First-principles data

At the RPBE//rev-vdW-DF2 level, NH3 on Cp-precovered Mo(321) (2.4 Cp/nm²) (supercell area of 1.67 nm²) (remark: the same calculation in rev-vdW-DF2 missed its lab check on clean surfaces; the layer has a lower arrangement that the search missed; the clean surface's cell may differ in width) shows a change in adsorption energy from the clean surface (positive if weaker) of 0.73 eV.

According to optB88-vdW//rev-vdW-DF2, adsorbed SiH3SiH2 on the Ni-terminated δ-phase Ni2Si(100) slab (lattice parameters b < a < c) with a preadsorbed Si coverage of 13.4 nm⁻² (supercell area of 1.05 nm²) (remark: the same calculation in rev-vdW-DF2 missed its lab check on clean surfaces; the surface itself rearranges; a bond is so stretched that an adsorbate may be little more than its pieces; the clean surface was searched harder than the layer) has a change in adsorption energy from the clean surface (positive if weaker) of 1.42 eV.

According to RPBE//rev-vdW-DF2, SiCl4 adsorbed on Si-terminated tetragonal WSi2(112) precovered with 18.5 W per nm² (1.24 nm² cell) (remark: the same calculation in rev-vdW-DF2 missed its lab check on clean surfaces; an adsorbed state may be short-lived; it may split as it lands; the layer is metastable; it binds differently on the clean surface) has a change in adsorption energy from the clean surface (positive if weaker) of -0.64 eV.

According to RPBE//rev-vdW-DF2, AlH(CH3) adsorbed on Al-terminated θ-CuAl2(001) precovered with 2.2 dmap per nm² (1.83 nm² cell, dmap: 1-dimethylamino-2-propoxide) (remark: the same calculation in rev-vdW-DF2 missed its lab check on clean surfaces; the surface itself rearranges; the clean surface's cell may differ in width) has a change in adsorption energy from the clean surface (positive if weaker) of 0.26 eV.

At the RPBE//rev-vdW-DF2 level, the AlH(CH3)2/RhAl(110) adsorption system (Al/Rh-terminated, 7.9 CH3/nm² preadsorbed) (supercell area of 1.01 nm²) (remark: the same calculation in rev-vdW-DF2 missed its lab check on clean surfaces; a bond is so stretched that an adsorbate may be little more than its pieces; it binds differently on the clean surface) shows a change in adsorption energy from the clean surface (positive if weaker) of 1.78 eV.

According to optB88-vdW//rev-vdW-DF2, SiHI2 on Co/Si-terminated CoSi(100) with preadsorbed acac (2.6 nm⁻²) (1.56 nm² cell, acac: acetylacetonate) (remark: the same calculation in rev-vdW-DF2 missed its lab check on clean surfaces; the clean surface's cell may differ in width) has a change in adsorption energy from the clean surface (positive if weaker) of 0.96 eV.

At the rev-vdW-DF2 level, RuCl4 adsorbed on the Ru(0001) surface precovered with 13.8 × 10^14 Al atoms/cm² (supercell area of 1.02 nm²) (remark: this method missed its lab check on clean surfaces; it may split as it lands) shows a change in adsorption energy from the clean surface (positive if weaker) of 0.32 eV.

According to r2SCAN+rVV10//rev-vdW-DF2, SiH3 adsorbed on Si-terminated tetragonal MoSi2(112) precovered with 3.6 (Cp) per nm² (supercell area of 1.65 nm²) (remark: the same calculation in rev-vdW-DF2 missed its lab check on clean surfaces; the layer rearranges into a higher form than its reference, and a lower one may exist; the search may have missed a lower arrangement of the layer; the clean surface's cell may differ in width) has a change in adsorption energy from the clean surface (positive if weaker) of 0.45 eV.

At the r2SCAN+rVV10//rev-vdW-DF2 level, Rh(CH2CHCH2)3 adsorbed on the Rh(111) surface precovered with 12.7 × 10^14 H atoms/cm² (supercell area of 1.57 nm²) (remark: the same calculation in rev-vdW-DF2 missed its lab check on clean surfaces; an adsorbed state may be short-lived; it may split as it lands; the slab's lower magnetic state isn't used; it binds differently on the clean surface) shows a change in adsorption energy from the clean surface (positive if weaker) of 0.78 eV.

At the optB88-vdW//rev-vdW-DF2 level, Ni(dmap)2 adsorbed on Ni/Si-terminated NiSi(111) precovered with 5.2 Cl per nm² (1.54 nm² cell, dmap: 1-dimethylamino-2-propoxide) (remark: the same calculation in rev-vdW-DF2 missed its lab check on clean surfaces; the layer rearranges into a higher form than its reference, and a lower one may exist; an adsorbed state may be short-lived; the search may have missed a lower arrangement of the layer) shows a change in adsorption energy from the clean surface (positive if weaker) of 1.90 eV.

According to optB88-vdW//rev-vdW-DF2, Co(tmeda)Cl2 adsorbed on Si-terminated CoSi2(111) precovered with 8.1 Cl per nm² (1.49 nm² cell, tmeda: tetramethylethylenediamine) (remark: the same calculation in rev-vdW-DF2 missed its lab check on clean surfaces; the surface itself rearranges; an adsorbed state may be short-lived; the clean surface was searched harder than the layer; it binds differently on the clean surface) has a change in adsorption energy from the clean surface (positive if weaker) of 1.21 eV.

At the r2SCAN+rVV10//rev-vdW-DF2 level, Si3H8 adsorbed on the N(CH3)2-precovered, Si-terminated C54-TiSi2(111) surface (3.7 N(CH3)2/nm²) (supercell area of 1.36 nm²) (remark: the same calculation in rev-vdW-DF2 missed its lab check on clean surfaces; an adsorbed state may be short-lived; it may split as it lands; it binds differently on the clean surface) shows a change in adsorption energy from the clean surface (positive if weaker) of 0.41 eV.

At the RPBE//rev-vdW-DF2 level, Ir(MeCp)(chd) adsorbed on Ir(211) precovered with 7.7 CO per nm² (1.82 nm² cell, chd: 1,3-cyclohexadiene) (remark: the same calculation in rev-vdW-DF2 missed its lab check on clean surfaces; an adsorbate's ring lies on the surface, and has nearly left its metal; an adsorbed state may be short-lived) shows a change in adsorption energy from the clean surface (positive if weaker) of 5.47 eV.

At the optB88-vdW//rev-vdW-DF2 level, Si2H6 adsorbed on Si-terminated MnP-type RhSi(011) (axes b < a < c) precovered with 4.4 PF3 per nm² (supercell area of 1.58 nm²) (remark: the same calculation in rev-vdW-DF2 missed its lab check on clean surfaces; an adsorbed state may be short-lived; it binds differently on the clean surface) shows a change in adsorption energy from the clean surface (positive if weaker) of 0.27 eV.

At the rev-vdW-DF2 level, adsorbed Ru(CO)4 on the aluminum-terminated (100) surface of RuAl already bearing 7.4 CO per square nanometer (supercell area of 1.07 nm²) (remark: this method missed its lab check on clean surfaces; an adsorbed state may be short-lived; it may split as it lands) shows a change in adsorption energy from the clean surface (positive if weaker) of 0.66 eV.

According to optB88-vdW//rev-vdW-DF2, Al(C2H5)3 adsorbed on Al-terminated Al3Ta(110) precovered with 8.6 CH3O per nm² (1.4 nm² cell) (remark: the same calculation in rev-vdW-DF2 missed its lab check on clean surfaces; an adsorbed state may be short-lived; it may split as it lands; the layer has a lower arrangement that the search missed; it binds differently on the clean surface) has a change in adsorption energy from the clean surface (positive if weaker) of 0.53 eV.

According to optB88-vdW//rev-vdW-DF2, adsorbed Si2H6 on the silicon-terminated (10-12) surface of NbSi2 already bearing 7.8 CH3O per square nanometer (supercell area of 1.53 nm²) (remark: the same calculation in rev-vdW-DF2 missed its lab check on clean surfaces; the surface itself rearranges; an adsorbed state may be short-lived; it may split as it lands; it binds differently on the clean surface) has a change in adsorption energy from the clean surface (positive if weaker) of 0.42 eV.

According to optB88-vdW//rev-vdW-DF2, SiH3SiHSiH3 adsorbed on Si-terminated IrSi(011) (axes b < a < c) precovered with 4.4 PF3 per nm² (supercell area of 1.57 nm²) (remark: the same calculation in rev-vdW-DF2 missed its lab check on clean surfaces; an adsorbate has partly split; an adsorbed state may be short-lived) has a change in adsorption energy from the clean surface (positive if weaker) of 1.35 eV.

According to rev-vdW-DF2, Si2H6 adsorbed on Si-terminated TaSi2(10-12) precovered with 11.8 Si per nm² (1.53 nm² cell) (remark: this method missed its lab check on clean surfaces; an adsorbate has partly split; it may split as it lands; it binds differently on the clean surface) has a change in adsorption energy from the clean surface (positive if weaker) of 0.93 eV.

According to r2SCAN+rVV10//rev-vdW-DF2, Al(C2H5)3 on aluminum-terminated γ-TiAl(110) with a pre-existing iodine coverage of 6.6 atoms per nm² (supercell area of 1.37 nm²) (remark: the same calculation in rev-vdW-DF2 missed its lab check on clean surfaces; the surface itself rearranges; an adsorbed state may be short-lived; it may split as it lands; may include a further rebuilding of the surface; the slab's lower magnetic state isn't used; it binds differently on the clean surface) has a change in adsorption energy from the clean surface (positive if weaker) of 0.57 eV.

According to RPBE//rev-vdW-DF2, AlI3(ads) on (Al,Sc)-terminated Al3Sc(111) with Cl preadsorbed at 8.6 nm⁻² (supercell area of 1.16 nm²) (remark: the same calculation in rev-vdW-DF2 missed its lab check on clean surfaces; it binds differently on the clean surface) has a change in adsorption energy from the clean surface (positive if weaker) of 1.92 eV.